{"formula": "alpha-Al₂O₃", "case": "Ca_Al-Y_Al, charge 0, spin 1/2, about C1 symmetry, nucleus: O with 4 Al at 1.85 to 1.99 Å, 2.54 Å from the atom with the most spin", "xc": "HSE06", "Np↑ − Np↓ in the atom's PAW sphere [electrons]": 0.044}
{"formula": "(001)-oriented polar orthorhombic ZrO₂ (space group Pca2_1) between short-circuited (110)-oriented tungsten electrodes", "case": "8 cation planes thick, bcc W strained to fit the film, abrupt single-domain model, polarization counted from cubic fluorite, with 1/2 F added for each outermost cation at its top interface, at the bottom electrode", "xc": "r2SCAN+rVV10", "remark": "this method missed its lab check; includes any change in the interface's bonding", "electron barrier with polarization pointing away from the electrode minus that with it pointing toward the electrode [eV]": -0.31, "screening length λ_eff [Å]": -0.023}
{"formula": "an O vacancy with added N near the interface of amorphous SiO2 on amorphous InGaZnO4", "case": "0.3 Å into the amorphous SiO2 from interface 1", "xc": "HISS", "remark": "one site in one model; a nearby site is lower; a lower state of another sort isn't counted; the passivant doesn't stay bonded at the defect; includes a wider rearrangement of the stack; an unsure charge correction; its depth differs with its charge; not checked against measurements", "E_bind of N (isolated-atom reference, positive = stable against loss of the atom), EF at the amorphous InGaZnO₄ VBM [eV]": 9.76, "binding energy of N relative to a free N atom (positive if bound), Fermi level at midgap of amorphous InGaZnO₄ [eV]": 4.43}
{"formula": "amorphous Ga-Zn-O with Ga:Zn = 2:1", "case": "Zn atom (bonded to 3 O; 3.15 Å from the defect) at an O vacancy (charge 0; the missing O was bonded to 2 Ga and 1 Zn; nearest metals Ga at 1.5 Å, Ga at 1.7 Å, Zn at 2.6 Å, Zn at 3.2 Å and Ga at 3.6 Å)", "xc": "HSE06 on r2SCAN geometries", "remark": "such values missed their lab check; a learned potential made the glass", "QCC C_Q for Zn-67 [MHz]": 52.8}
{"formula": "BN", "sg": "F4̄3m, no. 216", "case": "vanadium-for-B substitution, charge -1, spin 3/2, about C3v symmetry, nucleus: N with 4 B at 1.56 to 1.59 Å, 3.01 Å from the atom with the most spin, mean of 3 alike", "xc": "HSE06", "isotropic part of the nitrogen-14 hyperfine tensor [MHz]": 2.51, "dipolar hyperfine coupling T of ¹⁴N (A∥ = A_iso + 2T) [MHz]": 0.19, "CQ(¹⁴N) [MHz]": 0.21, "EFG asymmetry parameter η": 0.72, "Voronoi spin population of the atom [electrons]": 0.004, "integrated s spin density inside the atomic PAW sphere [electrons]": 0.002}
{"formula": "reaction Rh(MeCp)(chd)* → Rh(cyclo[C(CH2)CHCHCHCH])(chd)* + H* on Rh(111) precovered with 7.6 O per nm²", "case": "1.57 nm² cell, chd: 1,3-cyclohexadiene", "xc": "rev-vdW-DF2", "remark": "this method missed its lab check on clean surfaces' barriers; the layer has a lower arrangement that the search missed; the barrier may be too high, as the path starts above the reactants' lowest state; the layer rearranges into a higher form than its reference, and a lower one may exist; the search may have missed a lower arrangement of the layer; any barrier to entering the layer is left out", "transition-state energy referenced to the vapor-phase reactant [eV]": -0.29}
{"formula": "HfO2", "sg": "Pca21", "case": "F on O's site next to Ti on Hf's site, charge -1, spin 1, on the O site with 3 Hf at a mean 2.10 Å, about C1 symmetry, nucleus: O with 3 Hf at 2.10 to 2.16 Å and 1 Ti at 2.16 Å, 2.16 Å from the atom with the most spin", "xc": "DD-PBE0 on HSE06 geometries", "remark": "the electron may be partly the host's own", "isotropic ¹⁷O HFCC [MHz]": 2.27, "axial component of the ¹⁷O hyperfine tensor, (A∥ − A_iso)/2 [MHz]": 0.56, "¹⁷O quadrupole coupling constant [MHz]": -1.40, "Voronoi spin population of the atom [electrons]": 0.033}
{"formula": "wurtzite GaN", "sg": "P6₃mc, no. 186", "case": "Cd_Ga-In_Ga, charge +1, spin 1, about C1 symmetry, nucleus: N with 3 Ga at 1.93 to 1.95 Å and 1 Cd at 2.20 Å, 3.54 Å from the atom with the most spin", "xc": "DD-PBE0 on HSE06 geometries", "isotropic part of the nitrogen-14 hyperfine tensor [MHz]": 5.40, "dipolar hyperfine coupling T of ¹⁴N (A∥ = A_iso + 2T) [MHz]": 7.94, "CQ(¹⁴N) [MHz]": 1.99, "Voronoi spin population of the atom [electrons]": 0.345}
{"formula": "bare Ru(0001)", "case": "band of the symmetric Ti-Cl stretch of Cl bonded to Ru and Ti (mixed with the Ti-Cl stretch of Cl bonded to two Ru and Ti; Ru-Ti stretch of Ti bonded to three Cl and Ru; one mode per cell) at the reacting site after the step TiCl4 → TiCl3* + Cl*, 1.0 nm² cell", "xc": "PBEsol", "remark": "the product may have lower forms", "d_avg of the bonds involved in the stretching mode [Å]": 2.321}
{"formula": "reaction Al(N(CH3)2)3* → Al(N(CH3)2)2* + N(CH3)2* on Al-terminated θ-CuAl2(001) precovered with 3.3 (Cp) per nm²", "case": "1.83 nm² cell", "xc": "r2SCAN+rVV10//rev-vdW-DF2", "remark": "the same calculation in rev-vdW-DF2 missed its lab check on clean surfaces' barriers; the surface itself rearranges; the layer rearranges into a higher form than its reference, and a lower one may exist; the search may have missed a lower arrangement of the layer; it binds differently on the clean surface", "ΔETS relative to the clean surface (gas-phase reference for both) [eV]": 2.73}
{"formula": "H transfer from adsorbed SiH₃CH₃ to the surface, leaving adsorbed SiH₂CH₃, on Si-terminated C54-TiSi₂(111) already bearing 3.7 N(CH₃)₂ per square nanometer", "case": "1.36 nm² cell", "xc": "r2SCAN+rVV10//rev-vdW-DF2", "remark": "the same calculation in rev-vdW-DF2 missed its lab check on clean surfaces' barriers; the barrier may be too high, as the path starts above the reactants' lowest state; the layer rearranges into a higher form than its reference, and a lower one may exist; it binds differently on the clean surface; the clean surface's value is doubtful", "ΔETS relative to the clean surface (gas-phase reference for both) [eV]": 0.89}
{"formula": "ordered Mg₀.₇₅Cd₀.₂₅Te", "sg": "P4̄3m, no. 215", "case": "point defect Cu_Mg, an ordered alloy, with the pure elements as reservoirs", "xc": "rev-vdW-DF2 with HSE06 band edges", "remark": "not checked against measurements", "defect formation energy at mid-gap [eV]": 2.11, "equilibrium charge state for a mid-gap Fermi level [e]": -1}
{"formula": "crystalline BAs (F-43m) containing 3.12 Se_As impurities per hundred As sites (1.1×10²¹ cm⁻³)", "case": "periodic array of neutral dopants, at the undoped r2SCAN lattice, no spin-orbit coupling", "xc": "HSE06 on r2SCAN geometries", "remark": "not checked against measurements", "VBM shift upon doping, with host-core alignment [eV]": -0.069, "band-unfolding weight of the VBM state [%]": 99, "Se-projected weight of the valence-band edge [%]": 1.4, "CBM shift upon doping, with host-core alignment [eV]": -0.106, "retained spectral weight at the conduction band minimum (CBM) [%]": 97, "projection of the CBM state onto Se [%]": 4.3}
{"formula": "single Ge adatom on the Ir(100) surface", "xc": "transition-state theory on r2SCAN+rVV10", "remark": "this method missed its lab check on barriers", "Γ_hop per path in the easiest direction at 25 °C [s⁻¹]": 0.00061, "Γ_hop per path in the easiest direction at 100 °C [s⁻¹]": 0.93, "Γ_hop per path in the easiest direction at 250 °C [s⁻¹]": 3900, "Γ_hop per path in the easiest direction at 400 °C [s⁻¹]": 400000}
{"formula": "α-cristobalite SiO2(101) with 4.9 single silanols per nm²", "case": "band of the O-H stretch of hydrogen-bonded OH bonded to Si (one mode per cell) at the reacting site after the step O-Hf(C5H5)(OH)2* + H2O → O-Hf(OH)3* + CpH (earlier: HfCp(NMe2)3 binds at O-H and loses NMe2 as HNMe2, then H2O replaces the grafted group's NMe2 with OH, releasing HNMe2 (twice)), 1.6 nm² cell", "xc": "PBEsol", "remark": "not checked against measurements; the product may have lower forms", "out-of-plane IR intensity per cell [km/mol]": 520}
{"formula": "diffusion of Mn along the Σ3 (111) symmetric tilt grain boundary with a [11̄0] tilt axis in bcc Mo", "xc": "PBEsol", "remark": "the same calculation in r2SCAN missed its lab check", "ΔE for moving the solute from its most stable bulk Mo site to the segregation site (negative = downhill) [eV]": -1.13}
{"formula": "interstitial N at the Σ5 symmetric tilt grain boundary (310)[001] in NiSi₂ with the fluorite (CaF2) structure", "case": "one solute atom per 0.92 nm²", "xc": "PBEsol", "remark": "not checked against measurements; may depend strongly on the coverage; the fracture surfaces are metastable; the cut leaves faces that lie above the crystal's plain ones", "free-surface minus interface segregation energy per solute atom (Rice-Wang, negative = embrittling), with the solute at its as-cleaved surface site [eV]": 0.21}
{"formula": "slab of Al₀.₂₅Ga₀.₇₅N with Si₃N₄-covered polar faces", "case": "Ga atom (bonded to 1 H at 1.92 Å and 4 N at 1.96 to 2.02 Å; bonded to the added H; 5.8 Å into the Al0.25Ga0.75N from the interface at the metal face (0001) of Al0.25Ga0.75N) at interstitial H (charge -1; 5.1 Å into the Al0.25Ga0.75N from the interface at the metal face (0001) of Al0.25Ga0.75N) in a stack", "xc": "HSE06 ΔSCF", "remark": "atoms' shifts narrowly missed their lab check; one small model of the interface", "Ga 2p core-level shift relative to the same atom in the defect-free structure [eV]": -0.67}
{"formula": "non-crystalline In–Ga–Zn oxide with [In]:[Ga]:[Zn] = 1:1:4", "case": "Zn atom (bonded to 5 O; to 4 O without the defect; 2.64 Å from the defect) at interstitial H (charge -1; as a hydroxyl; nearest metals Ga at 2.5 Å, Zn at 2.6 Å, Zn at 2.6 Å, Zn at 2.9 Å and Ga at 2.9 Å)", "xc": "HSE06 on r2SCAN geometries", "remark": "such values missed their lab check; a learned potential made the glass; it may ionize in a larger cell; metals trap two of the electrons, and in HSE06 such forms are almost never as stable as charge +1; the sign means little, as η is near 1", "QCC C_Q for Zn-67 [MHz]": 19.7}
{"formula": "C adatoms on the ferromagnetic Ni(111) face", "case": "2.1 C atoms/nm², most stable site", "xc": "rev-vdW-DF2", "remark": "this method missed its lab check on pure metals", "energy of adsorption per C atom from CH₄ gas, releasing 2 H₂ to the gas phase (negative for an exothermic reaction) [eV]": 2.01}
{"formula": "amorphous phase of GeS₂", "case": "reaction Ge-S + HBr → Ge-Br + H-S of one molecule with one Ge-S bond, at one 2.35 Å bond picked for a low transition state, with the attacked Ge bonded to 2 S, and the leaving S to 2 Ge at an angle of 83° to the bond", "xc": "PBE0-D3(BJ) on r2SCAN+rVV10 geometries", "remark": "barely checked against measurements; a learned potential made the glass; probably about 0.2 eV too low, to judge by coupled cluster on molecules", "relative TS energy ΔETS (w.r.t. the gas-phase reactant and guest-free glass) [eV]": -0.24}
{"formula": "RuTi", "sg": "Pm3̄m, no. 221", "case": "vacancy-assisted Cd migration, on Ru's site, paired with a vacancy of Ru", "xc": "RPBE on r2SCAN geometries", "remark": "not checked against measurements", "vacancy–solute binding energy, positive for attraction [eV]": 0.08}
{"formula": "the gas-phase oxidative addition Rh(acac) + SiHCl3 → RhH(SiCl3)(acac)", "case": "acac: acetylacetonate", "xc": "r2SCAN-D4//ωB97X-D3(BJ)", "remark": "the same calculation in ωB97M-V missed its lab check on transition metals' reaction enthalpies; a ground state's spin is unsure; the bond is only partly broken in the product", "298 K reaction enthalpy [kJ/mol]": -253.2}
{"formula": "CH₃F on Al-terminated ZrAl₃(110) with the ZrAl₃-type (D0₂₃) structure", "xc": "rev-vdW-DF2", "remark": "this method missed its lab check on binding energies", "ΔG of adsorption at 200 °C and a pressure of 10 Pa, harmonic adsorbate model [eV]": 0.74, "ΔG of adsorption at 300 °C and a pressure of 10 Pa, harmonic adsorbate model [eV]": 0.94, "ΔG of adsorption at 400 °C and a pressure of 10 Pa, harmonic adsorbate model [eV]": 1.14}